ZrCp(NMe2)3 adsorbed on bare monoclinic HfO2(-111), intact molecule, surface coverage 0.76 nm^-2 / r2SCAN+rVV10 / largest change in C-N bond length on adsorption: 0.033 Å
InP(110) (clean surface), surface In atom (bonded to 3 P, and to C of the adsorbate; 0.1 Å below the adsorbate-free surface's top heavy atom) beside reacted GaMe3 (split into C2H6Ga (on P) and CH3 (on In)), surface coverage 0.68 nm⁻² / PBEsol ΔSCF on r2SCAN+rVV10 geometries (remark: its lab check passed, but had no case like this; other products may be lower) / core-level In 3d5/2 binding-energy shift (relative to the substrate's own line): -0.34 eV
amorphous 10:1:1 indium-gallium-zinc oxide, O atom (bonded to 3 In and 1 Ga; 3.24 Å from the defect) at interstitial H (charge -1; as H on metal; nearest metals In at 2.0 Å, In at 2.0 Å, In at 2.5 Å, In at 3.0 Å and Zn at 3.1 Å) / LAK on r2SCAN geometries (remark: such values missed their lab check; a learned potential made the glass; usually not the lowest form at this charge) / quadrupole coupling C_Q of ¹⁷O: 1.94 MHz
the gas-phase dissociation CoF(OH)⁻ → Co(OH) + F⁻ / ωB97M-V//ωB97X-D3(BJ) (remark: not checked against measurements; spin-contaminated) / dissociation energy at 0 K: 3.60 eV
gas-phase reaction SnH2(NMe2)2 → SnH2(NMe2) + NMe2 / CCSD(T)//PBE0-D3(BJ) (remark: not checked against measurements) / bond dissociation enthalpy at 298 K: 251.4 kJ/mol
H/Si(001)-(2×1), H-covered everywhere but the reaction site, reaction Si2H6(g) → SiH3* + SiH3* (dissociative adsorption; SiH3 goes to the Si atom and SiH3 to the Ga atom) at the two atoms of one dimer (bare Si and bare Ga), 2.36 nm² simulation cell / transition-state theory on HSE06-D3(BJ)//r2SCAN+rVV10 with a CCSD(T) cluster correction (remark: r2SCAN+rVV10 missed its lab check on barriers) / log10 of the rate constant of crossing the barrier in s⁻¹ (from the adsorbed state, 800 °C): 9.1 / log10 of the rate constant of crossing the barrier in s⁻¹ (from the adsorbed state, 1000 °C): 9.6
amorphous 1:3:6 indium-gallium-zinc oxide, O atom (bonded to 3 Ga at 1.89 to 1.91 Å), defect-free, melt-quenched sample 4 / LAK on r2SCAN geometries (remark: such values missed their lab check; a learned potential made the glass) / quadrupole coupling C_Q of ¹⁷O: 5.43 MHz
sulfur incorporated at one Si lattice site 3.1 Å beneath the PtSi(011) surface (Si-terminated), axis convention b < a < c / RPBE on rescaled rev-vdW-DF2 geometries (remark: the same calculation in rev-vdW-DF2 missed its lab check on pure metals) / substitution energy (S taken from gaseous H2S minus H2, Si returned to solid Si): 2.58 eV / segregation energy (from the like site 5.1 Å deep, negative if this site is favored): 0.28 eV